Computed values

Within rev-vdW-DF2, the band of the O-H stretch of OH bonded to Si (one mode per cell) at the reacting site before the step (O)2Hf(NEtMe)2* + H2O → (O)2Hf(NEtMe)(OH)* + HNEtMe (earlier: Hf(NEtMe)4 binds at O-H and loses NEtMe as HNEtMe, then the grafted group loses NEtMe as HNEtMe to another O-H) on amorphous SiO2 with 4.1 OH per nm² (1.5 nm² cell) (remark: not checked against measurements; one small patch, and a learned potential made the glass) is found to have an infrared intensity (per cell, field normal to the surface) of 29 km/mol.

Y on Hf's site next to Zr on Hf's site in monoclinic HfO2 (P21/c) (charge 0, spin 1/2, about C1 symmetry, nucleus: O with 1 Zr at 1.99 Å, 1 Hf at 2.10 Å and 1 Y at 2.16 Å, 2.9 Å from the atom with the most spin) was studied in DD-PBE0 on HSE06 geometries, where its isotropic ¹⁷O hyperfine coupling a equals -4.64 MHz, its axial ¹⁷O hyperfine coupling b (A∥ = a + 2b) equals -4.49 MHz, its quadrupole coupling eQVzz/h of ¹⁷O equals -0.92 MHz and its net spin on the atom (in its Voronoi cell) equals 0.025 electrons.

A rhodium dopant on a silicon site (Rh(Si)) in silicon carbodiimide nitride (Aea2) was studied in r2SCAN with HSE06 band edges (remark: less sure for a partly filled d or f shell; a charge may not be stable; the carriers may be the host's own; the host's gap may be too narrow), where its transition level above valence band (+2/+1) equals 0.04 eV and its transition level below conduction band (+2/+1) equals 5.73 eV.

an adsorbed Mn 4-mer on O-modified Ru(0001) (2×2 adlayer, θ = 1/4, hcp threefold sites) was studied in r2SCAN+rVV10 (remark: the slab's magnetism may be an artefact; this method missed its lab check; reactions weren't searched for, so a lower one may exist), where its energy of a form that breaks surface bonds, relative to the lowest intact form equals -2.18 eV.

Within optB88-vdW on rev-vdW-DF2 geometries, an ordered monolayer of the phosphonic acid C11H26NO3P (R-PO(OH)2 → RPO3H* + H*, R = 11-aminoundecyl, H* on a surface anion) on pristine (110) surface of rutile SnO2 (remark: this kind of calculation missed its lab check; sensitive to the slab's thickness; at one density or more, not every molecule is bonded to the surface; at one density or more, a proton has passed between the heads, so the equation gives their average form; at one density or more, protons moved, so the layer isn't quite the equation's product) is found to have a packing density with the lowest energy per molecule (out of 2.33, 3.11 and 4.66) of 2.33 molecules/nm².

Within harmonic transition-state theory on optB88-vdW//rev-vdW-DF2, the reaction Ni(iPr-dad)2* + O* → Ni(CH3CH(CH3)NCHCHNC(CH3)CH3)(iPr-dad)* + OH* on Ni(111) (iPr-dad: 1,4-diisopropyl-1,4-diazabutadiene) (remark: the same calculation in rev-vdW-DF2 missed its lab check on barriers; close to its periodic image, so may depend on the cell's size) is found to have a log10 of the backward rate constant in s⁻¹ (300 °C, per site at unit coverages) of -2.3.

An O atom (bonded to 2 In and 2 Zn; 3.46 Å from the defect) at an O vacancy with one H 3.3 Å away (charge -1; as H on metal; the missing O was bonded to 2 In and 2 Zn; the metals nearest to the vacant site are In at 1.6 Å, Zn at 1.8 Å, Zn at 2.0 Å, Zn at 2.3 Å and Zn at 3.6 Å) in amorphous In-Ga-Zn oxide (In:Ga:Zn = 5:1:6) was studied in LAK on r2SCAN geometries (remark: such values missed their lab check; a learned potential made the glass; it may ionize in a larger cell; metals trap two of the electrons, and in HSE06 such forms are almost never as stable as charge +1), where its quadrupole coupling C_Q of ¹⁷O equals 3.40 MHz.

Within HSE06 ΔSCF on r2SCAN+rVV10 geometries, a surface Si atom (bonded to 3 Si, and to C of the adsorbate; 0.3 Å below the adsorbate-free surface's top heavy atom; one of 2 alike) beside intact adsorbed phenol on clean (100) surface of silicon with p(2×2) ordering of buckled dimers (coverage 0.85 per nm²) is found to have a core-level Si 2p3/2 binding energy (from the vacuum level of the adsorbate-free surface, calibrated to one measured line) of 104.30 eV and a core-level Si 2p3/2 binding-energy shift (relative to the substrate's own line) of 0.01 eV.

Within PBEsol on r2SCAN geometries, the recoil ejection of Zn(OH2) from the surface of rearranged form of amorphous InGaZnO4 with OH, then modified (added HF: 5.2 per nm²) (kick along the outward normal to the group Zn(OH2) as a whole, which has 2 Zn-O and 2 Zn-F bonds to the surface and whose Zn lies 2.09 Å below the highest atom, 1.16 nm² cell at 0 K) (remark: not checked against measurements; a learned potential made the glass) is found to have a frozen-atom removal energy (to take neutral Zn(OH2) far away with every atom frozen) of 9.56 eV.

An ordered monolayer of the amine C10H6F17N (R-NH2 → RNH2*, R = 1H,1H,2H,2H-perfluorodecyl) on bare GaN(10-10) (2.03 molecules per nm², 1 per cell) was studied in rev-vdW-DF2 (remark: this kind of calculation missed its lab check; such changes were mostly too negative; protons moved, so the layer isn't quite the equation's product), where its change in work function on coating (the step in the vacuum level, with no band bending) equals -0.32 eV.

Within HSE06 on r2SCAN+rVV10 geometries, calcium-doped ZrO2 in the polar Pca2_1 phase, Ca on 6.25% of cation sites with compensating V_O on 3.12% of O sites (clamped to the polar phase's (001) plane at -2% biaxial strain, in its own lowest orientation, one quasi-random Zr30Ca2O62 cell) (remark: not checked against measurements; the monoclinic phase is strongly distorted) is found to have an energy relative to the monoclinic film of 4.9 meV per formula unit.

Within HISS + one-dimensional multiphonon theory with HSE06 coupling, a defect pair of a nitrogen dopant on an oxygen site and the gallium vacancy (N(O)–V(Ga)) in monoclinic gallia (on the Ga site with 4 O neighbours at a mean 1.84 Å and the O site with 3 Ga neighbours at a mean 1.87 Å, net spin 2 μB at charge 0 and 1 μB at charge -1) (remark: one charge is never the lowest (negative U); the host also self-traps holes; from an extrapolated curve; other routes probably dominate; such values missed their lab check badly, and real capture can be far faster) is found to have a direct multiphonon capture cross-section at 300 K (hole capture at charge -1) of 2.8e-20 cm².